Simulation summary

Crystal & Space group & Case & Method & Remark & Result \\
\hline
OH-terminated amorphous SiO2 (4.1 OH nm⁻²) & - & C atom (in C12H14Hf; bonded to 3 H and C; one of 2 alike) of the adsorbed product of the step O-H* + O-Hf(MeCp)2(OMe)* → (O)2Hf(MeCp)2* + MeOH (earlier: Hf(MeCp)2Me(OMe) binds at O-H and loses Me as CH4), θ = 0.69 nm⁻² & r2SCAN on r2SCAN+rVV10 geometries & one small patch, and a learned potential made the glass; the surface is metastable, as it has a lower form; the product may have lower forms & C Bader charge (ground state) 0.13 e; Q_Bader of C (final state, incl. core-hole charge) -1.11 e; adsorbate Bader electron gain in the core-hole state (overstates charge transfer) 0.08 \\
clean RuAl(110) slab & - & C atom (bonded to O and Mo; one of 3 alike) of intact adsorbed Mo(CO)6, θ = 1.00 nm⁻² & r2SCAN on r2SCAN+rVV10 geometries & at best metastable, as a reacted form is lower & C Bader charge (ground state) 0.95 e; Q_Bader of C (final state, incl. core-hole charge) 0.31 e; adsorbate Bader electron gain in the core-hole state (overstates charge transfer) 0.91; initial-state ΔBE(C 1s) range across like atoms (max − min) 0.11 eV \\
p(2×2) asymmetric-dimer reconstruction of clean Si(100) & - & C atom (bonded to H and 2 C, and to Si of the surface; one of 2 alike) of intact adsorbed MgCp2, θ = 0.85 nm⁻² & r2SCAN on r2SCAN+rVV10 geometries & partly dissociated, with a bond stretched by over 18% & C Bader charge (ground state) -0.55 e; Q_Bader of C (final state, incl. core-hole charge) -1.40 e; adsorbate Bader electron gain in the core-hole state (overstates charge transfer) 0.31 \\
amorphous Al2O3 with 7.2 F per nm² & - & C atom (bonded to 3 H and C) of intact adsorbed acetic acid, coverage 0.90 per nm² & r2SCAN on r2SCAN+rVV10 geometries & one small patch, and a learned potential made the glass; the surface is metastable, as it has a lower form & C Bader charge (ground state) 0.00 e; Q_Bader of C (final state, incl. core-hole charge) -1.12 e; adsorbate Bader electron gain in the core-hole state (overstates charge transfer) 0.07 \\
clean NiSi(010) surface (indexed in Pnma with b as the shortest axis) & - & C atom (bonded to 3 H and Si) of intact adsorbed SiMeCl3, θ = 0.89 nm⁻² & r2SCAN on r2SCAN+rVV10 geometries & the thin slab distorts; the surface is metastable, as it has a lower form; at best metastable, as a reacted form is lower & C Bader charge (ground state) -0.76 e; Q_Bader of C (final state, incl. core-hole charge) -1.41 e; adsorbate Bader electron gain in the core-hole state (overstates charge transfer) 0.59 \\
clean Ru(0001) & - & C atom (in C2H6N; bonded to 3 H and N; one of 2 alike) of reacted Sn(NMe2)4 (split into C6H18N3Sn (on Ru) and C2H6N (on Ru)), θ = 0.99 nm⁻² & r2SCAN on r2SCAN+rVV10 geometries & other products may be lower & C Bader charge (ground state) 0.34 e; Q_Bader of C (final state, incl. core-hole charge) -0.78 e; adsorbate Bader electron gain in the core-hole state (overstates charge transfer) 0.64; initial-state ΔBE(C 1s) range across like atoms (max − min) 0.18 eV \\
clean Cu(111) & - & C atom (bonded to 3 H and Si; one of 3 alike) of intact adsorbed SiHMe3, θ = 1.14 nm⁻² & r2SCAN on r2SCAN+rVV10 geometries & the hole is probably overscreened in this small cell & Q_Bader of C (final state, incl. core-hole charge) -1.41 e; adsorbate Bader electron gain in the core-hole state (overstates charge transfer) 0.35 \\
4H-SiC & #186 & B(C)-V(C) pair, 4H polytype, charge -1, on the C site with 4 Si at 1.89 Å, atom: C with 4 Si at 1.85 to 1.89 Å, 3.1 Å from the defect & DFT-r2SCAN & - & net Bader charge on C in the ground state -2.75 e; Bader charge difference Δq of C (defective minus pristine crystal) -0.02 e \\
clean NiAl(110) slab & - & C atom (bonded to H, 2 C and Co; one of 5 alike) of intact adsorbed CoCp(CO)2, θ = 1.08 nm⁻² & r2SCAN on r2SCAN+rVV10 geometries & - & C Bader charge (ground state) -0.11 e; Q_Bader of C (final state, incl. core-hole charge) -1.26 e; adsorbate Bader electron gain in the core-hole state (overstates charge transfer) 0.76; initial-state ΔBE(C 1s) range across like atoms (max − min) 0.18 eV \\
H-terminated Si0.5Ge0.5(100)-(2×1) (one H per dimer atom) & - & C atom (in C2H5; bonded to 3 H and C) of reacted ZnEt2 (split into C2H5Zn (on Ge) and C2H5 (on Si)), θ = 0.82 nm⁻² & r2SCAN on r2SCAN+rVV10 geometries & one random arrangement of the alloy; other products may be lower & C Bader charge (ground state) 0.01 e; Q_Bader of C (final state, incl. core-hole charge) -1.10 e; adsorbate Bader electron gain in the core-hole state (overstates charge transfer) 0.20 \\
gaseous tris(acetylacetonato)cobalt (Co(acac)3) & - & C atom (bonded to H and 2 C; one of 3 alike), isolated molecular species & r2SCAN on r2SCAN+rVV10 geometries & - & C Bader charge (ground state) 0.03 e; Q_Bader of C (final state, incl. core-hole charge) -1.28 e \\
β-Si3N4(0001) (6.0 NH2/nm², 6.0 NH/nm²) & - & C atom (in C4H13N2Si; bonded to 3 H and N; one of 4 alike) of the adsorbed product of the step N-H* + SiH(NMe2)3 → N-SiH(NMe2)2* + HNMe2, θ = 0.67 nm⁻² & r2SCAN on r2SCAN+rVV10 geometries & the product may have lower forms & C Bader charge (ground state) 0.41 e; Q_Bader of C (final state, incl. core-hole charge) -0.74 e; adsorbate Bader electron gain in the core-hole state (overstates charge transfer) 0.10; initial-state ΔBE(C 1s) range across like atoms (max − min) 0.29 eV \\
bare Rh(111) & - & C atom (bonded to H and C, and to 2 Rh of the surface; one of 2 alike) of intact adsorbed C2H2, coverage 1.01 per nm² & r2SCAN on r2SCAN+rVV10 geometries & - & C Bader charge (ground state) -0.25 e; Q_Bader of C (final state, incl. core-hole charge) -1.14 e; adsorbate Bader electron gain in the core-hole state (overstates charge transfer) 1.02 \\
clean GaN(10-10) slab & - & C atom (in C2H6N; bonded to 3 H and N; one of 2 alike) of the adsorbed product of the step SiMe3(NMe2) → SiMe3* + NMe2*, θ = 1.01 nm⁻² & r2SCAN on r2SCAN+rVV10 geometries & the product may have lower forms & C Bader charge (ground state) 0.38 e; Q_Bader of C (final state, incl. core-hole charge) -0.76 e; adsorbate Bader electron gain in the core-hole state (overstates charge transfer) 0.18 \\
surface-hydroxylated m-HfO2(-111) (2.3 OH_t and 2.3 OH_br per nm²) & - & C atom (bonded to O and Mo, and to O of the surface) of intact adsorbed Mo(CO)6, θ = 0.76 nm⁻² & r2SCAN on r2SCAN+rVV10 geometries & a bond of the surface opens; less sure, as electrons probably drifted into a level that the hole pulls down & Q_Bader of C (final state, incl. core-hole charge) 0.38 e; adsorbate Bader electron gain in the core-hole state (overstates charge transfer) 0.71 \\
bare Mo(110) & - & C atom (in C2H5Zn; bonded to 3 H and C) of the adsorbed product of the step ZnEt2 → ZnEt* + Et*, coverage 0.89 per nm² & r2SCAN on r2SCAN+rVV10 geometries & the product may have lower forms & C Bader charge (ground state) 0.03 e \\
clean TiN(100) slab & - & C atom (in C5H9O2; bonded to 3 H and C; one of 3 alike) of reacted tBuCOOH (split into C5H9O2 (on Ti) and H (on Ti)), θ = 0.86 nm⁻² & r2SCAN on r2SCAN+rVV10 geometries & other products may be lower; the hole is probably overscreened in this small cell; a charge-transfer final state, so the main line may lie higher & Q_Bader of C (final state, incl. core-hole charge) -1.13 e; adsorbate Bader electron gain in the core-hole state (overstates charge transfer) 0.47 \\